Computed values

Formula  Symmetry  System  Method  Remark  Result  expt.
α-quartz silica(0001)  P3$_{1}$21, No. 152  film thickness 7.3 Å  PBEsol  -  electron affinity (EA) 4.92 eV  SiO2 (amorphous): electron affinity 0.9 eV (300 K, approximate)
orthorhombic BaTa$_{2}$O$_{6}$ (barium metatantalate)  Pbam, No. 55  (100)-oriented surface, film thickness 6.1 Å  LDA  doubtful: it includes the strain energy of another functional's geometry  surface energy per unit area 1.06 J/m^2  -